DFT results

gallium zinc oxide (amorphous, 1 Ga per 5 Zn), Zn atom (bonded to 5 O; 3.92 Å from the defect) at an O vacancy holding two H (charge 0; as two H on metals; the missing O was bonded to 1 Ga and 3 Zn; nearest metals Ga at 1.6 Å, Zn at 2.1 Å, Zn at 2.2 Å, Zn at 3.0 Å and Zn at 3.5 Å); r²SCAN (remark: such values missed their lab check; a learned potential made the glass; includes a lasting rearrangement of the glass); ⁶⁷Zn C_Q: -20.6 MHz; asymmetry η_Q of the quadrupole coupling tensor: 0.50
gallium zinc oxide (amorphous, 1 Ga per 1 Zn), Zn atom (bonded to 4 O; 3.70 Å from the defect) at interstitial H (charge -1; as H on metal; nearest metals Zn at 1.6 Å, Zn at 2.0 Å, Zn at 3.2 Å, Ga at 3.2 Å and Zn at 3.5 Å); LAK on r2SCAN geometries (remark: such values missed their lab check; a learned potential made the glass; usually not the lowest form at this charge); ⁶⁷Zn C_Q: 19.6 MHz